Q: What does PBEsol give for AlB2P3 (P6_3mc)?
A: The near-Fermi-level density of states (DOS, window half-width ≈ 0.4 eV) is 0.113 states/eV per atom.